First-principles data

rhombohedral CuFeSb [R3m, rhombohedral], Mn substituting for Cu (MnCu) (8-fold site), substituted fraction x = 1/8 / HSE / density of states within about 0.4 eV of the Fermi energy: 0.327 states/eV per atom / spin polarization near the Fermi level: -15.69 % / total magnetization of the cell: 26.52 μ_B / largest local spin magnetic moment μ_spin: 3.982 μ_B